Simulation summary

LDA gives ordered SnS1.5Se0.5 (space group No. 31) (remark: doubtful: it includes the strain energy of another functional's geometry) a formation energy of -0.47 eV/atom. r2SCAN+D3(BJ)-ATM predicts that Sc3GaO (space group No. 194) has a formation energy of -1.64 eV/atom. PBEsol predicts that Hf2ZrRh (space group No. 123) has a formation energy of -0.44 eV/atom. r2SCAN+rVV10 predicts that Na2Li4AcScP4 (space group No. 12) (remark: doubtful: it includes the strain energy of another functional's geometry) has a formation energy of -0.97 eV/atom. r2SCAN+D3(BJ) predicts that Hf3S2Se3Te (space group No. 8) has a formation energy of -1.36 eV/atom. r2SCAN+D3(BJ) predicts that SrLa2Se4 (space group No. 227) (remark: doubtful: it includes the strain energy of another functional's geometry) has a formation energy of -2.25 eV/atom. RPA@r2SCAN gives CsRbH4N2 (space group No. 6) a formation energy of -0.34 eV/atom. PBEsol predicts that ZnGa2PbN4 (space group No. 25) has a formation energy of -0.02 eV/atom. PET-OMat-S (machine-learned potential) predicts that Sn4Ge2SeTe5 (space group No. 156) has a formation energy of -0.24 eV/atom. LDA gives HfSnGe2O8 (space group No. 35) (remark: doubtful: it includes the strain energy of another functional's geometry) a formation energy of -2.48 eV/atom. PBEsol predicts that CuNiBi2In8 (space group No. 139) has a formation energy of 0.00 eV/atom. PBEsol gives TiAgIn (space group No. 194) a formation energy of -0.08 eV/atom.